transition state of the gas-phase silylation Ni(EtCp)2 + SiH4 → Ni(EtCp)(SiH3) + EtCpH, triplet path; EtCpH: 1-ethylcyclopentadiene by ωB97X-D3(BJ) -> imaginary frequency magnitude 1355 cm⁻¹, Ni···H separation in the additional bonding contact between the reactants 1.80 Å, Mayer bond order of the extra nickel–hydrogen bond connecting the two reactant fragments 0.22, net Hirshfeld charge on the first reactant moiety 0.11 e, net spin population on the first reactant fragment 1.90